DFT results

HSE06 predicts that the barium strontium iron selenide Ba₃SrFe₂Se₉ (space group P3m1) (under 6 GPa pressure) (remark: not the ground state) has a calculated band gap of 0.00 eV.
B1WC gives the strontium gallium tantalum oxide SrGaTaO₅ (space group C2/c) a calculated band gap of 4.99 eV.
HSE06 gives U₄Te₃O₄ (space group I4/mmm) (uniaxial strain ∥ [001]: +3%) (remark: doubtful) a calculated band gap of 0.00 eV.
HSE06 gives SnCd₂Cu₄SiS₂Se₆ (space group Cm) (+3% strain along [001], no Poisson relaxation) a calculated band gap of 1.12 eV.